DFT results

With DFT-PBEsol, we obtain for the (11-20) surface of CaHgBr2 (R-3m) (8.3 Å film) a surface energy γ of 0.18 J/m2.
With DFT (LDA), we obtain for the (110) facet of tetragonal RhCaP (I4_1md, no. 109) (10.2 Å thick film) (remark: doubtful: it includes the strain energy of another functional's geometry) a surface energy γ of 1.38 J/m2.